Computed values

## BeCd3S4 (Pmn21, #31)
r2SCAN+rVV10 results
formation energy: -0.89 eV/atom

## BeCs2O2 (P21/c, #14)
an independent-particle absorption spectrum (r2SCAN+rVV10, shifted to HSE06's gap) results
theoretical height of the onset of absorption above the band gap: 0.53 eV
birefringence at 589 nm: 0.057
refractive index at 589 nm: 1.79

## FeMnNiO4 (Imma, #74)
time-dependent r2SCAN results
main peak of electron energy loss by TDDFT: 24.5 eV

## Ru2CaSi2 (I4/mmm, #139)
anisotropic Eliashberg theory in r2SCAN results
superconducting temperature by anisotropic Eliashberg theory in r2SCAN: 0.0 K

## TlSn2Se3 (Immm)
r2SCAN+rVV10 results
width of the clear window above the lowest plasmon: 0.00 eV
width of the hyperbolic range of photon energy: 0.11 eV
chroma C*: 5
lightness L*: 78
redness a*: -3
yellowness b*: -4

## Fe14CrSi (Cmmm, #65)
r2SCAN results
formation energy: -0.03 eV/atom

## ordered HgSe0.75S0.25 (P-43m, #215)
r2SCAN+rVV10 results
density: 7.91 g/cm³
energy above competing phases: 32 meV/atom
cohesive energy: 1.99 eV/atom
states at Fermi level: 0.01 per eV per atom

## Y4GeS3 (R-3m)
phonons alone in r2SCAN, at 300 K results
mean free path of electrons at 300 K in r2SCAN, with any correction for spin-orbit coupling: 7.8 nm
phonon-limited resistivity at 300 K in r2SCAN, with any correction for spin-orbit coupling: 41.23 μΩ cm